formula & symmetry & method & G_VRH [GPa] & isotropic Young's modulus in the Voigt–Reuss–Hill (VRH) scheme [GPa] & largest normal-mode wavenumber at the simulation cell's Brillouin-zone center [1/cm] & ΔE_mix vs. I-42d Ga2SbBi and I-42d Al2SbBi [meV per atom] \\
\hline
Al3Bi2GaSb2 & C2, No. 5 & PET-OMat-S+D3(BJ) (machine-learned potential) & 26.78 & 67.51 & 322.5 & 3.083 \\